{"formula": "clean, dimerized Si0.5Ge0.5(100) with p(2x2) dimer buckling", "case": "Mo atom (bonded to 2 O and 2 Cl, and to Ge of the surface) of intact adsorbed MoO2Cl2, adsorbed at an areal density of 0.82/nm²", "xc": "r2SCAN+rVV10", "remark": "one random arrangement of the alloy; at best metastable, as a reacted form is lower", "distance from Mo to its nearest bonded O neighbour [Å]": 1.66, "Mo-O bond length (max) [Å]": 1.84, "distance from Mo to its nearest bonded Cl neighbour [Å]": 2.29, "Mo-Cl bond length (max) [Å]": 2.56, "distance from adsorbate Mo to the bonded surface Ge atom [Å]": 2.73, "z − z(top heavy atom of the adsorbate-free surface) [Å]": 1.9}